First-principles data

α-cristobalite SiO2(101) with 4.9 Q³ silanols/nm², C atom (in C9H17N2O3Zr; bonded to H, 2 C and Zr; C-C 1.42 to 1.49 Å, C-Zr 2.43 Å; one of 2 alike) of the adsorbed product of the step O-Zr(C5H5)(NMe2)2* + O3 → O-Zr(NMe2)2(C5H5O3)* (earlier: ZrCp(NMe2)3 binds at O-H and loses NMe2 as HNMe2), coverage 0.61 × 10¹⁴ cm⁻²
functional: r2SCAN+rVV10
remark: the product may have lower forms
bond length C-H: 1.08 Å
height above the adsorbate-free surface's top heavy atom: 2.2 Å

hydroxylated wurtzite ZnO(0001) (5.6 bridging OH/nm²), C atom (in C5H13InNO; bonded to 2 H, C and In) of the adsorbed product of the step O-InMe(dmp)* + H2O → O-In(OH)(dmp)* + CH4 (earlier: InMe2(dmp) binds at O-H and loses Me as CH4; dmp = 3-dimethylaminopropyl), coverage 0.92 × 10¹⁴ cm⁻²
functional: r2SCAN+rVV10
remark: the slab has an unscreened polarization field; the product may have lower forms
bond length C-H: 1.09 Å
bond length C-C: 1.52 Å
bond length C-In: 2.17 Å
height above the adsorbate-free surface's top heavy atom: 3.6 Å

F/Si(100)-(2×1) (1 ML, one F per dimer atom), C atom (in C2H5; bonded to 3 H and C) of reacted AlEt3 (split into C4H10AlF (with F from the slab, on F) and C2H5 (on Si)), coverage 0.85 × 10¹⁴ cm⁻²
functional: r2SCAN+rVV10
remark: other products may be lower
bond length C-H: 1.09 Å
bond length C-C: 1.53 Å
height above the adsorbate-free surface's top heavy atom: 1.3 Å

Ta2O5 (amorphous, 4.7 surface OH per nm²), C atom (in C5H16NSi, which has no bond to the surface; bonded to 3 H and N; C-N 1.48 Å) of reacted SiMe3(NMe2) (turned into C5H16NSi (with H from the slab, with no bond to the surface)), coverage 0.79 × 10¹⁴ cm⁻²
functional: r2SCAN+rVV10
remark: one small patch, and a learned potential made the glass; the surface is metastable, as it has a lower form; other products may be lower
bond length C-H: 1.09 Å
height above the adsorbate-free surface's top heavy atom: 1.8 Å

clean m-HfO2(001), C atom (bonded to 3 H and Si; one of 2 alike) of intact adsorbed SiMe2(NMe2)2, coverage 0.95 × 10¹⁴ cm⁻²
functional: r2SCAN+rVV10
remark: the surface is metastable, as it has a lower form; a bond of the surface opens
bond length C-H: 1.09 Å
bond length C-Si: 1.86 Å
height above the adsorbate-free surface's top heavy atom: 3.2 Å

hydroxylated monoclinic ZrO2(-111), with 4.5 bridging OH per nm², C atom (bonded to 3 H and C; one of 3 alike) of intact adsorbed tBuCOOH, coverage 0.75 per nm²
functional: r2SCAN+rVV10
remark: at best metastable, as a reacted form is lower
bond length C-H: 1.09 Å
bond length C-C: 1.54 Å
height above the adsorbate-free surface's top heavy atom: 4.1 Å

bare Ge(100), with buckled dimers (p(2×2)), C atom (bonded to H and 2 C, and to Ge of the surface) of intact adsorbed RuCp2, coverage 0.78 per nm²
functional: r2SCAN+rVV10
remark: partly dissociated, with a bond stretched by over 18%
bond length C-H: 1.10 Å
bond length C-C: 1.52 Å
bond length C-Ge (to the surface): 1.97 Å
height above the adsorbate-free surface's top heavy atom: 1.5 Å

Cu(111) (clean surface), C atom (in CH3; bonded to 3 H, and to Cu of the surface) of the adsorbed product of the step AlMe* → Al* + Me* (earlier: AlMe3 monomer dissociates at its bond to Me, then the fragment gives Me to the face), coverage 1.14 × 10¹⁴ cm⁻²
functional: r2SCAN+rVV10
remark: the product may have lower forms
bond length C-H: 1.09 Å
bond length C-Cu (to the surface): 1.91 Å
height above the adsorbate-free surface's top heavy atom: 3.6 Å

Ru(0001) (clean surface), C atom (bonded to H and 2 C, and to Ru of the surface; one of 4 alike) of intact adsorbed RuCp2, coverage 0.99 × 10¹⁴ cm⁻²
functional: r2SCAN+rVV10
remark: partly dissociated, with a bond stretched by over 18%
bond length C-H: 1.08 Å
shortest bond length C-C: 1.43 Å
longest bond length C-C: 1.49 Å
bond length C-Ru (to the surface): 2.20 Å
height above the adsorbate-free surface's top heavy atom: 2.1 Å

Al2O3 (amorphous, 7.2 surface OH per nm²), C atom (bonded to 3 H and C) of intact adsorbed HexSH, coverage 0.45 × 10¹⁴ cm⁻²
functional: r2SCAN+rVV10
remark: one small patch, and a learned potential made the glass; the surface is metastable, as it has a lower form
bond length C-H: 1.09 Å
bond length C-C: 1.52 Å
height above the adsorbate-free surface's top heavy atom: 0.1 Å